Simulation summary

Crystal & Symmetry & Method & Remark & Result \\
\hline
AlSiP & No. 160 & DFT (PBEsol) & without LO-TO splitting & highest phonon wavenumber at q = 0 (without LO–TO splitting) 491 cm⁻¹ \\
Zn₈Al & No. 139 & DFT (r2SCAN) & - & atomic volume 15 Å³ per atom \\